First-principles data

rhombohedral AlBiSc2O6 (space group R3) by MACE-MPA-0+D3(BJ) (machine-learned potential) => wavenumber of the lowest-lying optical phonon at the Brillouin zone centre (negative if imaginary) 131.2 cm-1
orthorhombic TiWO4 (space group Cmmm), uniaxially strained by +3% along [100] by PET-OMAD-S (machine-learned potential) => average volume per atom 11 Å^3/atom
hexagonal V3Zr10Ge (space group P6_3/mmc) by DFT (PBE) => largest local magnetic moment (spin contribution) 0.000 μB
NbTaPdSe6, sheet by DFT-LDA => workfunction 5.3 eV